## BiInTe (Pnma)
Boltzmann equation in r2SCAN+rVV10 results
share of the lattice thermal conductivity that is tunnelling between modes at 300 K by the Boltzmann equation in r2SCAN: 1.76 %
ratio of the best direction's lattice thermal conductivity to the worst's at 300 K by the Boltzmann equation in r2SCAN: 3.66
lattice thermal conductivity in its worst direction at 300 K by the Boltzmann equation in r2SCAN: 1.15 W/(m K)
mean width of the phonons, as a share of their frequency, at 300 K by the Boltzmann equation in r2SCAN: 1.03 %
mean lattice thermal conductivity in r2SCAN with dispersion forces at 300 K: 2.4 W/(m K)

## BZT (barium zinc tantalum oxide)
Boltzmann equation in r2SCAN results
share of the lattice thermal conductivity that is tunnelling between modes at 300 K by the Boltzmann equation in r2SCAN: 10.00 %
ratio of the best direction's lattice thermal conductivity to the worst's at 300 K by the Boltzmann equation in r2SCAN: 1.21
lattice thermal conductivity in its worst direction at 300 K by the Boltzmann equation in r2SCAN: 4.17 W/(m K)
mean width of the phonons, as a share of their frequency, at 300 K by the Boltzmann equation in r2SCAN: 1.90 %
mean lattice thermal conductivity in r2SCAN at 300 K: 4.74 W/(m K)
experimental value: thermal conductivity = 3.9 W/(m K) (complex perovskite, ceramic)